DFT results

InTe, isolated sheet by PBEsol → ionization potential 5.49 eV
rhombohedral Hg₂Mg₂Se₅Zn [R3m] by PBEsol (remark: doubtful: the gap is so narrow that the bands may be crossed or inverted) → theoretical band gap 0.04 eV
hexagonal AlAsC₂Mn₄ [P6̄m2], FM by HSE06 (remark: doubtful) → lowest optical phonon at the zone centre (negative if imaginary) 72.70 cm⁻¹
monoclinic Ga₂Se₃, uniaxial strain ε = -1% along [001] by r2SCAN → mean electron mass 0.18 electron masses
triclinic AuBrI₃Sc [P1] by rVV10 → energy of formation -1.13 eV per atom
orthorhombic Ga₃Hf₂ [Cmcm] by PBEsol → density of states within about 0.2 eV of the Fermi level 0.342 states/eV per atom
rhombohedral CrFrS₂ [R3̄m], UUDD spin arrangement by HSE06 → net moment 0.00 μB per atom
rhombohedral C₆Cu₃LiNa₂ [R32] by HSE06 → volume 19.1 Å³ per atom
tetragonal Pt₆ReZn [P4/mmm] by PBEsol → theoretical band gap 0.00 eV
hexagonal AgAuK₂Se₂ [P6̄m2], with the lattice vectors of K₂AgAuTe₂ by r2SCAN+D3(BJ)-ATM → theoretical band gap 0.00 eV
cubic NpP [Fm3̄m] by OFR2 → volume 22.1 Å³ per atom
monoclinic AlInN₄Y₂ [C2/m] by r2SCAN → mean distance from the In site to its 6 nearest neighbours 2.336 Å
tetragonal Ag₂AlCa₃ [P4/mmm] by LDA → density of states within about 0.2 eV of the Fermi level 0.645 states/eV per atom
trigonal AlGa₃SSe₃ [P3m1], +1.5% biaxial strain parallel to (0001), zero out-of-plane strain by rev-vdW-DF2 → energy relative to the unstrained cell 3.382 meV/atom, mean in-plane stress, positive in tension 1.667 GPa
SbGa3N4 [Cm] by r2SCAN-L → theoretical smallest direct gap 1.707 eV
MoCo2Cu [I4/mmm] by PBEsol → lattice constant a 3.672 Å, lattice constant c 6.822 Å, density 10.02 g/cm³, mean distance to the nearest neighbour 2.506 Å